## In2Au2Co (space group #156)
DFT (r2SCAN) results
cell length a: 4.457 Å
lattice parameter c: 5.598 Å

## (10-10) Al6ZnAg3 surface (space group #164), film thickness 5.1 Å
hybrid DFT (HSE06) results
near-Fermi-level density of states (DOS, window half-width ≈ 0.2 eV): 0.266 states/eV per atom